r2SCAN+rVV10 predicts that perovskite-type SrZrO<sub>3</sub> co-doped on the Zr sublattice with 1 Zn and 2 Ta per 8 formula units (minimum-energy configuration among those examined, no residual stress, sp. gr. P-1) (remark: not checked against measurements) has a mean bond length of Sr of 2.688 Å, a shortest bond of Sr of 2.511 Å, an effective coordination number of Sr of 8.4, a largest displacement of Sr from its ideal site of 0.26 Å, a mean bond length of Zn of 2.109 Å and a shortest bond of Zn of 2.039 Å.

r2SCAN+rVV10 predicts that La/Al co-substituted Sr<sub>5</sub>Ti<sub>4</sub>O<sub>13</sub> (Ruddlesden-Popper phase, 1 La replacing Sr and 1 Al replacing Ti in 2 f.u.) (relaxed to zero stress, lowest-energy configuration sampled, SG C2) (remark: not checked against measurements) has a mean bond length of Sr of 2.698 Å, a shortest bond of Sr of 2.458 Å, an effective coordination number of Sr of 10.3, a largest displacement of Sr from its ideal site of 0.09 Å, a mean bond length of La of 2.674 Å and a shortest bond of La of 2.571 Å.